Calculated properties

Q: What does rVV10 give for WCo (Pmma)?
A: The electronic density of states near the Fermi level (within about 0.4 eV) is 0.965 states/eV per atom and the highest Γ-point phonon frequency of the simulation cell is 260.2 cm^-1.

Q: What does LDA give for CrFe2ScN (P4/mmm)?
A: The electronic density of states near the Fermi level (within about 0.4 eV) is 1.037 states/eV per atom and the maximum spin magnetic moment on a single atom is 1.353 μB.

Q: What does SCAN give for AlB2 (P6/mmm)?
A: The electronic density of states near the Fermi level (within about 0.4 eV) is 0.127 states/eV per atom.

Task: estimate the LDA result for Sr₂CaRuO₆ (strontium calcium ruthenium oxide) (I4/m).
Answer: electronic density of states near the Fermi level (within about 0.4 eV) 0.465 states/eV per atom, spin polarization near the Fermi level 33.90 % and maximum spin magnetic moment on a single atom 1.039 μB